DFT results

* CuAsSe<sub>2</sub> [Cmc2<sub>1</sub>, orthorhombic]: r²SCAN+rVV10 average volume per atom 23 A^3/atom
* TaMoC [P3m1, trigonal], spin polarisation off: DFT-r2SCAN average volume per atom 13 A^3/atom
* LaPd<sub>3</sub>Si<sub>2</sub> [P6/mmm, hexagonal]: DFT-r2SCAN modulus of rigidity 44 GPa, E 120 GPa
* LaFe<sub>3</sub>Si<sub>2</sub> [P6<sub>3</sub>/mmc, hexagonal]: DFT-r2SCAN computed band-gap energy 0.0 eV
* Hf<sub>32</sub>O<sub>15</sub>N<sub>32</sub> [P1, triclinic], neutral vacant nitrogen site: DFT-r2SCAN change in total supercell magnetisation on introducing a vacancy 1 μB
* CoNiBe<sub>2</sub> [Fm-3m, cubic], compare: elements: DFT-PBEsol volume V from the PBE functional revised for solids (PBEsol) 8.48 A^3/atom, PBEsol formation energy -0.435 eV/atom
* Mg<sub>4</sub>N<sub>2</sub>S [Fd-3m, cubic]: r²SCAN+rVV10 modulus of rigidity 51 GPa, E 131 GPa
* Ta4Mo2Ni16Ge7 [I4/mmm], (213) surface, no spin: DFT-r2SCAN surface energy σ 2.1 J/m^2
* SrCa<sub>2</sub>SiO<sub>5</sub> [P-4c2, tetragonal]: DFT-r2SCAN ρ 3.63 g/cm^3, ΔE vs. competing phases 37 meV per atom, E<sub>coh</sub> per atom 6.01 eV/atom
* NiTe<sub>3</sub> [P-3m1, trigonal]: r²SCAN+rVV10 exfoliation energy normalised by in-plane area 30.3 meV/Å^2, exfoliation energy E<sub>exf</sub> (dispersion term omitted) 12.1 meV/Å^2
* YZr<sub>2</sub>N [Cmmm, orthorhombic]: DFT-r2SCAN net spin moment 0.0 Bohr magnetons per atom
* KLaO(CO<sub>3</sub>) [P-6m2, hexagonal]: DFT-PBEsol formation energy -2.4 eV/atom
* LiPd<sub>2</sub>ScTe<sub>2</sub> (110) surface [P-4m2, tetragonal]: r²SCAN+rVV10 surface energy σ 0.9 J/m^2
* Li<sub>2</sub>C<sub>2</sub> [Immm, orthorhombic]: r²SCAN, without spin-orbit coupling, over all directions electron effective mass m* 0.62 m0
* Li<sub>4</sub>RhH<sub>4</sub>F [I4/m, tetragonal]: r²SCAN+rVV10 average volume per atom 10 A^3/atom
* CoTi<sub>2</sub>Ta<sub>3</sub>O<sub>12</sub> [Cmm2, orthorhombic]: DFT-r2SCAN ρ 7.34 g/cm^3, E<sub>coh</sub> per atom 6.96 eV/atom